non-crystalline In–Ga–Zn oxide with [In]:[Ga]:[Zn] = 5:1:6, 12 O atoms (those within 4 Å of the defect) at an O vacancy (charge +2; the missing O was bonded to 1 In and 3 Zn; nearest metals Zn at 2.0 Å, In at 2.3 Å, Zn at 2.4 Å, Zn at 2.5 Å and In at 3.6 Å) by r2SCAN meta-GGA (remark: not checked against measurements; a learned potential made the glass; without the cell's charged background, about 0.2 eV higher per unit of positive charge) -> mean initial-state ΔE_B(O 1s) relative to the same atoms with no defect 0.35 eV